## a-InGaZnO (In:Ga:Zn = 4:1:1), O atom (bonded to 2 In and 1 Zn; 3.98 Å from the defect) at an O vacancy holding one H (charge +1; as H on metal; the missing O was bonded to 4 In; nearest metals In at 2.0 Å, In at 2.3 Å, In at 2.6 Å, In at 2.6 Å and In at 3.5 Å)
r2SCAN results
remark: not checked against measurements; a learned potential made the glass; without the cell's charged background, about 0.2 eV higher per unit of positive charge; with the core hole its sign may differ
O 1s binding energy shift without final-state effects, relative to the O average in the defect-free film: -0.14 eV
initial-state chemical shift of the O 1s XPS binding energy from the same atom's defect-free value: 0.18 eV

## a-InGaZnO (In:Ga:Zn = 5:1:6), O atom (bonded to 1 In, 1 Ga and 2 Zn; 2.59 Å from the defect) at an O vacancy holding one H (charge -1; as H on metal; the missing O was bonded to 1 In, 1 Ga and 1 Zn; nearest metals In at 1.7 Å, In at 2.0 Å, In at 2.3 Å, Zn at 2.3 Å and Zn at 3.7 Å)
r2SCAN results
remark: not checked against measurements; a learned potential made the glass; the structure isn't a minimum in HSE06; metals trap two of the electrons, and in HSE06 such forms are almost never as stable as charge +1; without the cell's charged background, about 0.2 eV higher per unit of positive charge; with the core hole its sign may differ
O 1s binding energy shift without final-state effects, relative to the O average in the defect-free film: 0.32 eV
initial-state chemical shift of the O 1s XPS binding energy from the same atom's defect-free value: 0.08 eV

## a-InGaZnO (In:Ga:Zn = 3:1:1), O atom (bonded to 4 In; 3.28 Å from the defect) at an O vacancy holding one H (charge -1; as H on metal; the missing O was bonded to 3 In; nearest metals In at 1.8 Å, In at 2.0 Å, In at 2.5 Å, Zn at 2.6 Å and In at 3.6 Å)
r2SCAN results
remark: not checked against measurements; a learned potential made the glass; metals trap two of the electrons, and in HSE06 such forms are almost never as stable as charge +1; without the cell's charged background, about 0.2 eV higher per unit of positive charge; with the core hole its sign may differ
O 1s binding energy shift without final-state effects, relative to the O average in the defect-free film: 0.22 eV
initial-state chemical shift of the O 1s XPS binding energy from the same atom's defect-free value: -0.03 eV

## a-InGaZnO (In:Ga:Zn = 4:2:3), O atom (bonded to 2 In and 2 Zn; 3.82 Å from the defect) at interstitial H (charge -1; as a hydroxyl; nearest metals In at 2.6 Å, In at 2.8 Å, Zn at 2.8 Å, In at 2.9 Å and Zn at 3.0 Å)
r2SCAN results
remark: not checked against measurements; a learned potential made the glass; it may ionize in a larger cell; metals trap two of the electrons, and in HSE06 such forms are almost never as stable as charge +1; without the cell's charged background, about 0.2 eV higher per unit of positive charge; with the core hole its sign may differ
O 1s binding energy shift without final-state effects, relative to the O average in the defect-free film: -0.55 eV
initial-state chemical shift of the O 1s XPS binding energy from the same atom's defect-free value: -0.02 eV

## indium gallium oxide (amorphous, 1 In per 2 Ga), O atom (bonded to 2 In and 2 Ga; 2.70 Å from the defect) at interstitial H (charge +1; as a hydroxyl; nearest metals Ga at 2.4 Å, In at 2.5 Å, Ga at 2.6 Å, In at 2.7 Å and Ga at 2.8 Å)
r2SCAN results
remark: not checked against measurements; a learned potential made the glass; without the cell's charged background, about 0.2 eV higher per unit of positive charge; with the core hole its sign may differ
O 1s binding energy shift without final-state effects, relative to the O average in the defect-free film: 0.03 eV
initial-state chemical shift of the O 1s XPS binding energy from the same atom's defect-free value: -0.09 eV

## a-InGaZnO (In:Ga:Zn = 1:1:4), O atom (bonded to 4 Zn; 3.90 Å from the defect) at interstitial H (charge +1; as a hydroxyl; nearest metals Zn at 2.3 Å, Zn at 2.4 Å, Zn at 2.5 Å, Zn at 2.6 Å and In at 2.7 Å)
r2SCAN results
remark: not checked against measurements; a learned potential made the glass; without the cell's charged background, about 0.2 eV higher per unit of positive charge; with the core hole its sign may differ
O 1s binding energy shift without final-state effects, relative to the O average in the defect-free film: 0.13 eV
initial-state chemical shift of the O 1s XPS binding energy from the same atom's defect-free value: 0.15 eV

## amorphous In-Ga-Zn oxide (In:Ga:Zn = 3:2:1), O atom (bonded to 3 In and 1 Ga; 2.46 Å from the defect) at interstitial H (charge -1; as a hydroxyl; nearest metals Zn at 2.3 Å, Ga at 2.5 Å, In at 2.7 Å, In at 2.7 Å and In at 2.7 Å)
r2SCAN results
remark: not checked against measurements; a learned potential made the glass; it may ionize in a larger cell; metals trap two of the electrons, and in HSE06 such forms are almost never as stable as charge +1; includes a lasting rearrangement of the glass; without the cell's charged background, about 0.2 eV higher per unit of positive charge; with the core hole its sign may differ
O 1s binding energy shift without final-state effects, relative to the O average in the defect-free film: -0.01 eV
initial-state chemical shift of the O 1s XPS binding energy from the same atom's defect-free value: -0.10 eV

## amorphous InGaZnO4 (cooled at 3 K/ps), O atom (neighbours Ga at 1.84 Å (which has 4 O), Ga at 1.86 Å (4 O), In at 2.19 Å (5 O)), defect-free, quenched sample 2
r2SCAN results
remark: not checked against measurements; a learned potential made the glass
O 1s binding energy shift without final-state effects, relative to the O average in the defect-free film: 0.18 eV

## a-InGaZnO (In:Ga:Zn = 1:3:6), O atom (bonded to 1 Ga and 2 Zn; 2.86 Å from the defect) at an O vacancy holding one H (charge +1; as H on metal; the missing O was bonded to 1 In and 2 Zn; nearest metals Zn at 1.9 Å, In at 2.1 Å, Zn at 2.4 Å, Zn at 3.0 Å and Zn at 3.0 Å)
r2SCAN results
remark: not checked against measurements; a learned potential made the glass; without the cell's charged background, about 0.2 eV higher per unit of positive charge; with the core hole its sign may differ
O 1s binding energy shift without final-state effects, relative to the O average in the defect-free film: -0.19 eV
initial-state chemical shift of the O 1s XPS binding energy from the same atom's defect-free value: 0.16 eV

## a-InGaZnO (In:Ga:Zn = 2:1:2), O atom (bonded to 2 In and 2 Zn; 3.59 Å from the defect) at interstitial H (charge -1; as a hydroxyl; nearest metals Zn at 2.6 Å, In at 2.7 Å, In at 2.7 Å, In at 2.8 Å and Zn at 3.0 Å)
r2SCAN results
remark: not checked against measurements; a learned potential made the glass; metals trap two of the electrons, and in HSE06 such forms are almost never as stable as charge +1; includes a lasting rearrangement of the glass; without the cell's charged background, about 0.2 eV higher per unit of positive charge; with the core hole its sign may differ
O 1s binding energy shift without final-state effects, relative to the O average in the defect-free film: -0.41 eV
initial-state chemical shift of the O 1s XPS binding energy from the same atom's defect-free value: -0.69 eV

## amorphous In2O3, O atom (bonded to 4 In; 3.17 Å from the defect) at interstitial H (charge +1; as a hydroxyl; nearest metals In at 2.6 Å, In at 2.8 Å, In at 2.9 Å, In at 3.2 Å and In at 3.3 Å)
r2SCAN results
remark: not checked against measurements; a learned potential made the glass; without the cell's charged background, about 0.2 eV higher per unit of positive charge; with the core hole its sign may differ
O 1s binding energy shift without final-state effects, relative to the O average in the defect-free film: -0.05 eV
initial-state chemical shift of the O 1s XPS binding energy from the same atom's defect-free value: 0.05 eV

## gallium zinc oxide (amorphous, 1 Ga per 5 Zn), O atom (bonded to 1 Ga and 3 Zn; 3.07 Å from the defect) at interstitial H (charge -1; as H on metal; nearest metals Zn at 1.6 Å, Zn at 1.8 Å, Zn at 2.6 Å, Ga at 2.9 Å and Zn at 3.2 Å)
r2SCAN results
remark: not checked against measurements; a learned potential made the glass; usually not the lowest form at this charge; without the cell's charged background, about 0.2 eV higher per unit of positive charge; with the core hole its sign may differ
O 1s binding energy shift without final-state effects, relative to the O average in the defect-free film: 0.22 eV
initial-state chemical shift of the O 1s XPS binding energy from the same atom's defect-free value: -0.21 eV

## indium zinc oxide (amorphous, 5 In per 1 Zn), O atom (bonded to 3 In; 3.41 Å from the defect) at an O vacancy holding one H (charge +1; as H on metal; the missing O was bonded to 3 In; nearest metals In at 2.1 Å, In at 2.3 Å, In at 2.5 Å, In at 3.1 Å and In at 3.2 Å)
r2SCAN results
remark: not checked against measurements; a learned potential made the glass; without the cell's charged background, about 0.2 eV higher per unit of positive charge; with the core hole its sign may differ
O 1s binding energy shift without final-state effects, relative to the O average in the defect-free film: -0.16 eV
initial-state chemical shift of the O 1s XPS binding energy from the same atom's defect-free value: 0.08 eV

## a-InGaZnO (In:Ga:Zn = 2:1:3), O atom (bonded to 3 In and 1 Zn; to 4 In without the defect; 3.65 Å from the defect) at interstitial H (charge -1; as a hydroxyl; nearest metals In at 2.5 Å, Zn at 2.7 Å, In at 2.8 Å, In at 2.8 Å and In at 3.1 Å)
r2SCAN results
remark: not checked against measurements; a learned potential made the glass; it may ionize in a larger cell; metals trap two of the electrons, and in HSE06 such forms are almost never as stable as charge +1; includes a lasting rearrangement of the glass; without the cell's charged background, about 0.2 eV higher per unit of positive charge; with the core hole its sign may differ
O 1s binding energy shift without final-state effects, relative to the O average in the defect-free film: -0.43 eV
initial-state chemical shift of the O 1s XPS binding energy from the same atom's defect-free value: -0.50 eV

## indium gallium oxide (amorphous, 3 In per 1 Ga), O atom (bonded to 4 In; 3.56 Å from the defect) at interstitial H (charge +1; as a hydroxyl; nearest metals In at 2.6 Å, In at 2.7 Å, In at 2.8 Å, Ga at 2.9 Å and In at 3.5 Å)
r2SCAN results
remark: not checked against measurements; a learned potential made the glass; without the cell's charged background, about 0.2 eV higher per unit of positive charge; with the core hole its sign may differ
O 1s binding energy shift without final-state effects, relative to the O average in the defect-free film: 0.06 eV
initial-state chemical shift of the O 1s XPS binding energy from the same atom's defect-free value: 0.14 eV

## amorphous In-Ga-Zn oxide (In:Ga:Zn = 1:2:1), O atom (bonded to 1 In and 2 Ga; 3.73 Å from the defect) at interstitial H (charge -1; as H on metal; nearest metals In at 1.8 Å, In at 2.6 Å, In at 3.2 Å, In at 3.4 Å and Ga at 3.4 Å)
r2SCAN results
remark: not checked against measurements; a learned potential made the glass; usually not the lowest form at this charge; without the cell's charged background, about 0.2 eV higher per unit of positive charge; with the core hole its sign may differ
O 1s binding energy shift without final-state effects, relative to the O average in the defect-free film: 0.26 eV
initial-state chemical shift of the O 1s XPS binding energy from the same atom's defect-free value: 0.28 eV

## amorphous Ga2O3, O atom (bonded to 3 Ga; 3.53 Å from the defect) at interstitial H (charge +1; as a hydroxyl; nearest metals Ga at 2.5 Å, Ga at 2.6 Å, Ga at 2.9 Å, Ga at 3.0 Å and Ga at 3.3 Å)
r2SCAN results
remark: not checked against measurements; a learned potential made the glass; without the cell's charged background, about 0.2 eV higher per unit of positive charge; with the core hole its sign may differ
O 1s binding energy shift without final-state effects, relative to the O average in the defect-free film: 0.21 eV
initial-state chemical shift of the O 1s XPS binding energy from the same atom's defect-free value: 0.11 eV

## indium zinc oxide (amorphous, 1 In per 3 Zn), O atom (bonded to 4 Zn; 3.21 Å from the defect) at interstitial H (charge +1; as a hydroxyl; nearest metals Zn at 2.1 Å, Zn at 2.4 Å, In at 2.6 Å, In at 2.7 Å and Zn at 2.7 Å)
r2SCAN results
remark: not checked against measurements; a learned potential made the glass; includes a lasting rearrangement of the glass; without the cell's charged background, about 0.2 eV higher per unit of positive charge; with the core hole its sign may differ
O 1s binding energy shift without final-state effects, relative to the O average in the defect-free film: 0.15 eV
initial-state chemical shift of the O 1s XPS binding energy from the same atom's defect-free value: 0.37 eV

## amorphous In-Zn oxide (In:Zn = 1:1), O atom (bonded to 2 In and 2 Zn; 3.53 Å from the defect) at an O vacancy (charge 0; the missing O was bonded to 1 In and 3 Zn; nearest metals In at 1.5 Å, Zn at 1.7 Å, Zn at 2.4 Å, Zn at 2.4 Å and In at 3.4 Å)
r2SCAN results
remark: not checked against measurements; a learned potential made the glass; with the core hole its sign may differ
O 1s binding energy shift without final-state effects, relative to the O average in the defect-free film: 0.09 eV
initial-state chemical shift of the O 1s XPS binding energy from the same atom's defect-free value: 0.07 eV

## a-InGaZnO (In:Ga:Zn = 2:2:1), O atom (bonded to 2 In, 1 Ga and 1 Zn; 3.78 Å from the defect) at interstitial H (charge -1; as a hydroxyl; nearest metals Zn at 2.3 Å, Ga at 2.4 Å, Ga at 2.4 Å, In at 2.8 Å and In at 2.9 Å)
r2SCAN results
remark: not checked against measurements; a learned potential made the glass; it may ionize in a larger cell; metals trap two of the electrons, and in HSE06 such forms are almost never as stable as charge +1; without the cell's charged background, about 0.2 eV higher per unit of positive charge; with the core hole its sign may differ
O 1s binding energy shift without final-state effects, relative to the O average in the defect-free film: -0.01 eV
initial-state chemical shift of the O 1s XPS binding energy from the same atom's defect-free value: -0.30 eV

## amorphous In-Ga-Zn oxide (In:Ga:Zn = 2:3:1), O atom (bonded to 3 In and 1 Zn; 3.11 Å from the defect) at interstitial H (charge +1; as a hydroxyl; nearest metals Ga at 2.6 Å, In at 2.6 Å, Ga at 2.7 Å, In at 2.8 Å and In at 3.0 Å)
r2SCAN results
remark: not checked against measurements; a learned potential made the glass; without the cell's charged background, about 0.2 eV higher per unit of positive charge; with the core hole its sign may differ
O 1s binding energy shift without final-state effects, relative to the O average in the defect-free film: -0.17 eV
initial-state chemical shift of the O 1s XPS binding energy from the same atom's defect-free value: 0.14 eV

## indium zinc oxide (amorphous, 2 In per 1 Zn), O atom (of a hydroxyl; neighbours In at 2.19 Å (which has 7 O), In at 2.29 Å (4 O), In at 2.43 Å (5 O); H at 1.000 Å; 1.0 Å from the defect) at interstitial H (charge -1; as a hydroxyl; nearest metals In at 2.5 Å, Zn at 2.6 Å, In at 2.7 Å, In at 2.9 Å and In at 2.9 Å)
r2SCAN results
remark: not checked against measurements; a learned potential made the glass; it may ionize in a larger cell; metals trap two of the electrons, and in HSE06 such forms are almost never as stable as charge +1; includes a lasting rearrangement of the glass; without the cell's charged background, about 0.2 eV higher per unit of positive charge; with the core hole its sign may differ
O 1s binding energy shift without final-state effects, relative to the O average in the defect-free film: 0.13 eV
initial-state chemical shift of the O 1s XPS binding energy from the same atom's defect-free value: -0.03 eV

## a-InGaZnO (In:Ga:Zn = 2:1:1), O atom (bonded to 1 In and 2 Ga; 2.74 Å from the defect) at interstitial H (charge -1; as a hydroxyl; nearest metals In at 2.6 Å, In at 2.6 Å, Ga at 2.6 Å, In at 3.0 Å and In at 3.1 Å)
r2SCAN results
remark: not checked against measurements; a learned potential made the glass; it may ionize in a larger cell; metals trap two of the electrons, and in HSE06 such forms are almost never as stable as charge +1; includes a lasting rearrangement of the glass; without the cell's charged background, about 0.2 eV higher per unit of positive charge; with the core hole its sign may differ
O 1s binding energy shift without final-state effects, relative to the O average in the defect-free film: 0.43 eV
initial-state chemical shift of the O 1s XPS binding energy from the same atom's defect-free value: -0.02 eV

## a-InGaZnO (In:Ga:Zn = 3:1:2), O atom (bonded to 2 In and 1 Ga; 2.81 Å from the defect) at an O vacancy holding two H (charge 0; as two H on metals; the missing O was bonded to 4 In; nearest metals In at 1.9 Å, In at 2.2 Å, In at 2.4 Å, In at 2.4 Å and Ga at 3.4 Å)
r2SCAN results
remark: not checked against measurements; a learned potential made the glass; with the core hole its sign may differ
O 1s binding energy shift without final-state effects, relative to the O average in the defect-free film: 0.25 eV
initial-state chemical shift of the O 1s XPS binding energy from the same atom's defect-free value: 0.16 eV